DFT results

Q: What does r²SCAN give for SnTe3 (R-3m)?
A: The modulus of elasticity in shear is 5 GPa and the E-modulus is 15 GPa.

Q: What does r2SCAN+D4 give for hexagonal WS (P6_3/m, hexagonal)?
A: The E_form is -0.37 eV/atom.

Q: What does r2SCAN+U give for tetragonal FeTi15O32 (I-4m2, tetragonal)?
A: The E_form is -3.16 eV/atom.

Task: estimate the r²SCAN result for the (110) surface of BiRuS (P213).
Answer: E_surf 0.64 J/m2

Task: estimate the r²SCAN result for tetragonal Mo3Ge(001) (P4/nmm, tetragonal).
Answer: workfunction 4.47 eV

Task: estimate the r²SCAN result for hexagonal YNi3B2(10-11) (P6/mmm, hexagonal) (no spin).
Answer: workfunction 3.86 eV

Q: What does r²SCAN give for Pd15S2 (R-3)?
A: The density is 10.71 g/cm³, the energy relative to competing phases is 21 meV atom⁻¹, the cohesive energy is 4.07 eV/atom and the total DOS at the Fermi energy is 0.57 per eV per atom.

Task: estimate the r²SCAN result for MnNi3Sn2 (P-3m1).
Answer: volume per atom 14.3 Å³ per atom

Q: What does r²SCAN give for rhombohedral NiZr2N2Se2(0001) (R-3m, rhombohedral)?
A: The workfunction is 4.88 eV.

Task: estimate the HSE06 result for Hg6GeS8 (P-42m).
Answer: theoretical minimum direct band gap 1.13 eV and theoretical energy gap including spin-orbit interaction 1.11 eV

Q: What does r²SCAN give for ThAu2AlSi (P4/nmm)?
A: The modulus of elasticity in shear is 55 GPa and the E-modulus is 146 GPa.

Q: What does the study of a defect (r2SCAN+rVV10, against HSE06's band edges) give for Si on P's site in Al5AsP4 (Cmc21)?
A: The E_form (mid-gap Fermi level, growth conditions favoring the defect) is 0.93 eV.

Task: estimate the r²SCAN result for tetragonal Ta2Re(103) (I4/mmm, tetragonal).
Answer: workfunction 4.80 eV

Q: What does r²SCAN give for AlPaBr6Cl2 (C2)?
A: The density is 3.70 g/cm³ and the cohesive energy is 3.63 eV/atom.

Task: estimate the r2SCAN+rVV10 result for trigonal Al13AsP10S3 (P3, trigonal).
Answer: E_form -0.80 eV/atom

Q: What does r²SCAN give for hexagonal LiPt(0001) (P-6m2, hexagonal)?
A: The E_surf is 1.24 J/m2.